DFT results

We ran transition-state theory on optB88-vdW//r2SCAN+rVV10 (no better than guessing on published processes) on the initial uptake of RuO4 after the inhibitor butanal (100 Pa; a full layer wherever it stays) on bare Ru(0001) vs. methylated amorphous SiO₂ standing in for SiOCH, σ(Si-CH₃) = 2.8 nm⁻², σ(OH) = 1.4 nm⁻² (gas-phase precursor at a pressure of 10 Pa) (remark: r2SCAN+rVV10 missed its lab check on sticking probabilities; first steps on ideal surfaces, not a film's selectivity; one patch of a glass that a learned potential made; the slab may have a lower form; this approach missed its lab check on selectivity; uptake on SiOCH may be too low) and found that its log10 of the uptake selectivity for Ru(0001) over SiOCH (ratio of rates) at 150 °C is 12.0, its log10 of the uptake selectivity for Ru(0001) over SiOCH (ratio of rates) at 250 °C is 10.3 and its log10 of the uptake selectivity for Ru(0001) over SiOCH (ratio of rates) at 350 °C is 8.7.